r2SCAN predicts that the (001) surface of AgS2Y [P-421m, no. 113] (thickness t = 12.2 Å) has an IP of 5.52 eV.
HSEsol predicts that the (110) surface of CsS2SeTi [P-1, no. 2] (thickness t = 10.3 Å) has an IP of 4.48 eV.
HSE06 predicts that the (110) surface of radium telluride (RaTe) [Fm-3m, no. 225] (thickness t = 12.6 Å) has an IP of 4.22 eV.
WC gives the (001) surface of pyrite-type N2Si (thickness t = 11.1 Å) an IP of 5.86 eV.
r2SCAN predicts that the (010) surface of LaO6ScY2 [Cm, no. 8] (thickness t = 3.7 Å) has an IP of 4.76 eV.
r2SCAN predicts that the (100) surface of H4PdRb2 [P42/mnm, no. 136] (thickness t = 5.8 Å) has an IP of 4.47 eV.
PBEsol predicts that the (100) surface of AgCaS3Y [P21/m, no. 11] (thickness t = 7.3 Å) has an IP of 5.24 eV.
r2SCAN predicts that the (100) surface of Hg5S2Se2Te [I-4m2, no. 119] (thickness t = 4.3 Å) has an IP of 5.33 eV.
TM predicts that the (100) surface of Ba2FO3Y [P4/nmm, no. 129] (thickness t = 4.3 Å) has an IP of 3.76 eV.
LDA predicts that a two-dimensional crystal of Bi2F12Zn [P-1, no. 2] (1-layer) has an IP of 10.87 eV.
BEEF-vdW predicts that a neutral F vacancy (next to 2 Ni) in a sheet of NiBi2F8 (33-atom cell) (remark: doubtful) has an IP of 5.73 eV.
r2SCAN predicts that the (100) surface of Bi2Se2Te [Immm, no. 71] (thickness t = 8.5 Å) has an IP of 5.43 eV.
PBEsol gives the (010) surface of CdO2Zn [Pna21, no. 33] (thickness t = 6.9 Å) an IP of 5.94 eV.
LAK predicts that the (001) surface of thallium monochloride (TlCl) [Fm-3m, no. 225] (thickness t = 19.0 Å) has an IP of 5.85 eV.
r2SCAN gives the (001) surface of SnGe2 [Imma] (9.0 Å film, hydrogen-capped) an IP of 4.38 eV.
MS0 gives the (100) surface of Br4CsCu2Li [I222, no. 23] (thickness t = 9.8 Å) an IP of 5.38 eV.
r2SCAN gives the (010) surface of MgCd2Zn2S5 [Cm] (3.9 Å film) an IP of 6.42 eV.
vdW-DF3-opt2 predicts that the (110) surface of NaTl2AlF6 [Fm-3m] (8.8 Å film) has an IP of 6.98 eV.
PBEsol+D3(BJ) predicts that the (010) surface of AlIn2P3 [Cm, no. 8] (thickness t = 6.1 Å) has an IP of 5.40 eV.
HSE06 predicts that a (11-20) film of KCuCl2 (about 10 Å thick (on the ordered crystal's own axes), with Na for the outermost K) has an IP of 6.85 eV.
r2SCAN predicts that the (010) surface of AgInMgSe3 [Cm, no. 8] (thickness t = 4.2 Å) has an IP of 5.89 eV.
HSE06 gives a neutral S vacancy (site 2 of 2) in a sheet of Pt3TeS4Se (36-atom cell) (remark: doubtful) an IP of 5.44 eV.
rVV10 predicts that a sheet of AlPSe3 [R3] (2 layers) (remark: doubtful) has an IP of 4.62 eV.
PBEsol predicts that a (110) slab of Al2BiSb (thickness ~9 Å, As replacing the outermost Bi atoms) has an IP of 4.87 eV.